First-principles data

According to r2SCAN+rVV10, Sc-doped polar orthorhombic ZrO₂ (Pca2₁) with Sc on 12.5% of cation sites and charge-compensating vacancies on 3.12% of O sites (film orientation (001), +2% biaxial strain, Zr₂₈Sc₄O₆₂ simulation cell, one quasi-random structure) (remark: the polar phase is strongly distorted) has a mean Bader charge on Sc atoms of 2.12 e, a mean Bader charge on Zr atoms of 2.68 e and a mean Bader charge on O atoms of -1.35 e.
At the r²SCAN level, a chromium-for-cerium substitution (Cr_Ce) in ceria (CeO₂) in Fm3̄m (remark: this charge state isn't settled) shows a Bader charge on Cr for defect charge state q = -2 of 1.91 e.
According to r2SCAN ΔSCF on r2SCAN+rVV10 geometries, a Cl atom (in C2H6ClSi; bonded to Si) of reacted SiMe2Cl2 (split into C2H6ClSi (on O) and Cl (on Al)) on bare α-Al2O3(0001) (coverage 0.73 per nm²) (remark: its lab check passed, but had no case like this; other products may be lower) has a Cl 2p3/2 core-level binding energy (CLBE, from the surface's pre-adsorption vacuum level, aligned to one measured peak) of 204.29 eV.
According to r2SCAN on HSE06 geometries, a complex of substitutional gold and substitutional gallium (Au_Si–Ga_Si) in diamond cubic Si in Fd3̄m (charge +1, spin 1/2, about Cs symmetry, nucleus: Au with 3 Si at 2.42 to 2.44 Å and 1 Ga at 2.64 Å, part of the defect, 2.42 Å from the atom with the most spin) (remark: transition-metal guests' couplings missed their lab check) has a ¹⁹⁷Au Fermi contact term a_iso of -46.7 MHz and a ¹⁹⁷Au hyperfine anisotropy parameter (A_∥ − a_iso)/2 of 15.1 MHz.
According to r2SCAN+rVV10, the band of the O-H stretch of hydrogen-bonded OH bonded to three La (one mode per cell) at the reacting site after the step O-H* + O-HfCl3* → (O)2HfCl2* + HCl (earlier: HfCl4 binds at O-H and loses Cl as HCl) on hydroxylated h-La₂O₃(0001) slab carrying 10.0 OH groups per nm² (cell area 1.2 nm²) (remark: such values missed their lab check in r2SCAN+rVV10; one of several forms of this termination; the product may have lower forms) has a ν̃_harm of 3532 cm⁻¹ and a harmonic wavenumber ν̃ of the deuterated analogue (D instead of H) of 2572 cm⁻¹.
According to r2SCAN+rVV10, the etch step (*O)2SiF2 + HCl(g) + NH3(g) → (*O)SiClF2 + *OH + NH3(g) (HCl breaking the Si-O back bond, with NH3 as the proton's relay) on α-quartz SiO2(0001) with 9.7 geminal silanols per nm² (1.44 nm² cell) (remark: this method missed its lab check on barriers; a higher saddle may lie on the way; the saddle covers only a later part of the step) has a TS energy relative to isolated reactants of 0.15 eV.
At the DD-PBE0 on HSE06 geometries level, a complex of a lithium-for-gallium substitution and a nitrogen-for-oxygen substitution (Li_Ga–N_O) in monoclinic Ga₂O₃ (charge +1, spin 1, on the Ga site with 4 O at a mean 1.84 Å and the O site with 3 Ga at a mean 1.91 Å, about C1 symmetry, nucleus: Ga with 5 O at 1.92 to 2.04 Å and 1 N at 2.20 Å, 2.2 Å from the atom with the most spin) (remark: the isotropic part lacks core polarization) shows a Fermi contact term for ⁶⁹Ga of 35.4 MHz and a dipolar hyperfine coupling T(⁶⁹Ga) (A∥ = A_iso + 2T) of 8.14 MHz.
According to transition-state theory with Eckart tunneling on ωB97M-V//ωB97X-D3(BJ), the gas-phase protolysis W(OH)3Br2 + H2O → W(OH)4Br + HBr (remark: this method missed its lab check on rates; strong spin-orbit coupling is left out) has a common logarithm of the high-pressure limiting rate coefficient in cm³ molecule⁻¹ s⁻¹ at 100 °C of -13.7, a common logarithm of the high-pressure limiting rate coefficient in cm³ molecule⁻¹ s⁻¹ at 200 °C of -13.8, a common logarithm of the high-pressure limiting rate coefficient in cm³ molecule⁻¹ s⁻¹ at 300 °C of -13.9 and a common logarithm of the high-pressure limiting rate coefficient in cm³ molecule⁻¹ s⁻¹ at 400 °C of -13.9.
At the HISS level, a nitrogen-for-oxygen substitution (N_O) in monoclinic ZrO₂ (3-coordinate O site, mean O–Zr bond length 2.09 Å, spin-only moments 0 μB (charge +1) and 1 μB (charge 0)) (remark: one charge is never the lowest (negative U)) shows an offset ΔQ of the potential energy curve minima for charge states +1 and 0 of 5.46 amu^½ Å and a largest shift in atomic position between the relaxed +1 and 0 charge states of 0.88 Å.
According to HSE06 on r2SCAN geometries, a Ga atom (bonded to 5 O; to 4 O without the defect; 3.80 Å from the defect) at interstitial H (charge -1; as H on metal; nearest metals Zn at 1.6 Å, Zn at 1.7 Å, Zn at 2.9 Å, Zn at 3.1 Å and Zn at 3.2 Å) in amorphous oxide with a metal composition of In:Ga:Zn = 1:3:6 (remark: such values missed their lab check; a learned potential made the glass; usually not the lowest form at this charge; includes a lasting rearrangement of the glass) has a NQCC C_Q for Ga-71 of 16.0 MHz.
At the binary-encounter-Bethe (BEB) theory on G0W0 levels//ωB97X-D3(BJ) level, gaseous AcOnBu (name: butyl acetate) (remark: this method missed its lab check) shows a σ_max (total electron-impact ionization) of 19.2 Å².
According to rev-vdW-DF2, the band of the scissor of NH2 bonded to Ga (2 modes per cell) at the reacting site before the step N-H* + SiMe3(NMe2) → N-SiMe3* + HNMe2 on GaN(101̄0) with NH₂ and H coadsorbed one per site on all first-layer Ga and N atoms respectively (cell area 1.0 nm²) has an intensity-weighted ⟨ν̃_harm⟩ of 1523 cm⁻¹.
According to r²SCAN, interstitial H in amorphous In-Sn-O with an In/Sn atomic ratio of 5/1 (site average, O bonded to 3×In + 1×Sn) (remark: a learned potential made the glass; not checked against measurements) has an energy offset from the mean O site, q = +1 of 0.21 eV.
According to harmonic transition-state theory on r2SCAN+rVV10//rev-vdW-DF2, CH₃CH(CH₃)NH* → CH₃CH(CH₃)N* + H* on Al/Cu-terminated η2-CuAl(001) (axes b < c < a) (remark: the same calculation in rev-vdW-DF2 missed its lab check on barriers) has a log10(k_f/s⁻¹) at 200 °C of -1.5, a log10(k_f/s⁻¹) at 300 °C of 1.1, a log10(k_f/s⁻¹) at 400 °C of 2.9 and a log10 of the backward rate constant in site⁻¹ s⁻¹ at 300 °C and unit coverages of 5.7.
According to r2SCAN+rVV10, the reaction NH2* → NH* + H* (ligand's decomposition on a metal; following NH3 → NH2* + H) on pristine Ir(111) surface (1.02 nm² surface cell) has a ΔE_ZPE of activation of -0.19 eV and a change in zero-point energy on reaction of -0.14 eV.
At the LDA level, (La, Al) co-substituted perovskite BaTiO₃ (1 La on Ba sites and 1 Al on Ti sites per 8 formula units) (1 SQS cell, unstressed, sp. gr. R3m, a_pc ≤ b_pc ≤ c_pc, monodomain, 0 K, const. strain) (remark: the same calculation in r2SCAN+rVV10 missed its lab check; the cell is polar, so this may be a frozen ferroelectric's response) shows an average total (electronic + ionic) dielectric constant of 196, a static dielectric constant along a of 196, a b-axis static dielectric constant of 196 and a static relative permittivity along the c axis of 196.
At the G0W0@ωB97X-D3(BJ)//ωB97X-D3(BJ) level, gaseous Nb(SiMe3)Cl4 (name: tetrachloro(trimethylsilyl)niobium) (remark: not checked against measurements) shows an IE of occupied level 19, numbered from the top with degenerate levels merged of 24.6 eV and an IE of occupied level 20, numbered from the top with degenerate levels merged of 25.1 eV.
According to rev-vdW-DF2, a 4-layer stack of MoS2 in AbA BcB CaC AcA stacking (sites lettered from the bottom, anions in capitals) (remark: not checked against measurements; this method probably binds layers somewhat too strongly) has an areal binding energy per interlayer interface of 22.70 meV/Å².
At the ωB97X-D3(BJ) level, the gas-phase ligand exchange NbH3Cp2 + AlCl3 → NbH3CpCl + AlCpCl2 shows a singlet TS entropy with respect to the isolated reactants (step 1 of 2, 298 K, 1 bar) of -170.5 J/(mol K) and a change in zero-point energy from the free reactants to the transition state of step 1 of 2 on the singlet surface of 0.3 kJ/mol.
According to HSE06 ΔSCF on r2SCAN geometries, an O atom (of a hydroxyl; neighbours Zn at 1.99 Å (which has 4 O), In at 2.30 Å (6 O), In at 2.46 Å (6 O); H at 0.983 Å; 0.98 Å from the defect) at interstitial H (charge +1; as a hydroxyl; nearest metals Zn at 2.4 Å, Zn at 2.6 Å, In at 2.7 Å, In at 2.9 Å and In at 2.9 Å) in amorphous indium zinc oxide with an atomic In:Zn ratio of 2:1 (remark: a learned potential made the glass; without the cell's charged background, about 0.2 eV higher per unit of positive charge) has a core-electron binding energy shift ΔCEBE of O 1s from the O mean in the defect-free film of 1.85 eV.
At the transition-state theory on RPBE with r2SCAN+rVV10's prefactor level, a single Co adatom on Cu(111) with Sb in a quarter of its top layer (remark: not checked against measurements; the added element's arrangement is assumed; the prefactor is assumed, and may be tenfold off) shows a rate constant k_ex(25 °C) per path for exchange with a surface atom of 28000 s⁻¹, a rate constant k_ex(100 °C) per path for exchange with a surface atom of 1.1e+06 s⁻¹, a rate constant k_ex(250 °C) per path for exchange with a surface atom of 7.1e+07 s⁻¹ and a rate constant k_ex(400 °C) per path for exchange with a surface atom of 7.2e+08 s⁻¹.
According to r2SCAN on r2SCAN+rVV10 geometries, a Cl atom (bonded to Si; one of 3 alike) of intact adsorbed Si2Cl6 on bare monoclinic HfO2(-111) (coverage 0.76 per nm²) (remark: at best metastable, as a reacted form is lower) has a ground-state partial charge on Cl from Bader analysis of -0.72 e, a Bader atomic charge q(Cl) in the core-hole final state, hole charge counted of 0.03 e, an increase in the adsorbate's Bader electron population with the core hole (an overestimate of the charge transfer) of 0.16 and a range of initial-state Cl 2p3/2 core-level shifts among like atoms (max − min) of 0.25 eV.
According to r²SCAN, Pt in Fm3̄m (under uniaxial tension along [111], all other stress components relaxed) (remark: a lower, probably false magnetic state was set aside) has an energy relative to the unstrained structure at 1% tensile strain of 0.7 meV/atom and an energy relative to the unstrained structure at 2.5% tensile strain of 4.2 meV/atom.
According to r²SCAN, an O atom (neighbours In at 2.09 Å (which has 5 O), In at 2.11 Å (6 O), In at 2.27 Å (6 O), In at 2.40 Å (6 O); 2.71 Å from the defect) at interstitial H (charge -1; as H on metal; nearest metals Ga at 1.6 Å, In at 2.4 Å, In at 3.1 Å, In at 3.3 Å and Ga at 3.6 Å) in amorphous indium gallium oxide with an atomic In:Ga ratio of 3:1 (remark: not checked against measurements; a learned potential made the glass; usually not the lowest form at this charge; includes a lasting rearrangement of the glass; without the cell's charged background, about 0.2 eV higher per unit of positive charge; with the core hole its sign may differ) has an initial-state O 1s core-level binding energy shift relative to the O average in the defect-free film of -0.37 eV and a ΔE_B(O 1s, initial state) with respect to the same site in the defect-free cell of -0.35 eV.
At the HSE level, interstitial Co in Si2CN4 in Aea2 (remark: a lower state may be missing; this method missed its lab check on levels) shows a zero-phonon line energy E_ZPL for capture of a hole by the defect with charge 0 of 3.63 eV, a Franck–Condon relaxation energy on hole trapping by the 0 charge state of 2.38 eV, an E_em (radiative h⁺ capture, initial charge 0) of 1.24 eV and a PL FWHM (300 K, hole capture, initial charge 0) of 1.00 eV.
According to r²SCAN, an In atom (neighbours O at 2.13, 2.16, 2.20, 2.21, 2.21 and 2.25 Å; nearest metal Zn at 3.03 Å; 6.15 Å from the defect) at an O vacancy holding one H (charge 0; as H on metal; the missing O was bonded to 1 In and 2 Ga; nearest metals Ga at 1.7 Å, Ga at 2.1 Å, In at 3.0 Å, Ga at 3.2 Å and Ga at 3.3 Å) in amorphous In-Ga-Zn oxide (In:Ga:Zn = 1:4:1) (remark: not checked against measurements; a learned potential made the glass; it may ionize in a larger cell; this method's Ga and In couplings were 30 to 70% too small in two measured radicals; the isotropic part lacks core polarization; this form is never the stable one in HSE06) has a ¹¹⁵In hyperfine tensor average (A_xx + A_yy + A_zz)/3 of 123 MHz, a smallest-magnitude principal value of the ¹¹⁵In hyperfine tensor of 121 MHz, a principal ¹¹⁵In hyperfine coupling constant of intermediate magnitude of 122 MHz and a strongest principal hyperfine coupling to the indium-115 nucleus of 125 MHz.
At the HSE level, a vacancy on the Si site near the interface of the Hf₀.₅Zr₀.₅O₂/SiO₂ layers on Si(001) (7.2 Å inside the Si at interface 1, the upper (001) face against SiO₂, a site bonded to 4 Si, Fermi level at Si VBM, with Si as reservoir) (remark: one site in one model; not checked against measurements) shows a defect formation energy E_f for q = -2 of 5.67 eV.
According to r²SCAN, the C_Si–F complex near the interface between SiO₂ and the polar faces of 4H-SiC (d = 3.2 Å into 4H-SiC, interface 1: SiO₂/Si-face 4H-SiC(0001)) (remark: one site in one model; its depth differs with its charge; not checked against measurements) has a passivation reaction energy referenced to F₂ molecules, with the Fermi level at midgap of 4H-SiC (negative = exothermic) of -0.13 eV and a defect passivation reaction energy from HF evolving 1/2 H₂, exothermic negative, E_F at midgap of 4H-SiC of 2.69 eV.
At the detailed balance with unit sticking on rev-vdW-DF2 level, Al(N(CH₃)₂)2(CH₃) on Al₃Ta (110) with Al termination (remark: this method missed its lab check on binding energies) shows a lg(k_des/s⁻¹) at T = 400 °C of -0.6.
According to r²SCAN, interstitial molybdenum (Moᵢ) in rhombohedral LaAlO₃ in R3̄c (remark: the spin is unsure; a lower state may be missing) has a number of singly occupied orbitals in the 0 charge state of 2, a number of singly occupied orbitals in the -1 charge state of 1, a number of singly occupied orbitals in the -2 charge state of 0.0, a local magnetic moment on the Mo atom in charge state 0, within its PAW sphere of 1.42 Bohr magnetons and a local magnetic moment on the Mo atom in charge state -1, within its PAW sphere of 0.85 Bohr magnetons.
At the LAK on r2SCAN geometries level, an O atom (bonded to 2 In and 2 Zn; 3.09 Å from the defect) at interstitial H (charge -1; as H on metal; nearest metals In at 1.8 Å, In at 2.2 Å, Ga at 2.7 Å, Zn at 2.8 Å and Ga at 2.9 Å) in amorphous oxide with a metal composition of In:Ga:Zn = 2:1:2 (remark: such values missed their lab check; a learned potential made the glass; usually not the lowest form at this charge) shows a ¹⁷O quadrupolar coupling constant C_Q of -1.60 MHz.
According to rev-vdW-DF2, the reaction Mo(CH2CHCH2)Cp(CO)2(g) + 21/2 O2(g) → Mo(s) + 8 CO2(g) + 2 CO(g) + 5 H2O(g) (remark: this method missed its lab check, putting depositions too far uphill) has an electronic reaction energy ΔE_r of -42.06 eV, a ΔG_rxn (200 °C, each gas at 1 bar) of -44.06 eV, a ΔG_rxn (300 °C, each gas at 1 bar) of -44.52 eV and a ΔG_rxn (400 °C, each gas at 1 bar) of -44.97 eV.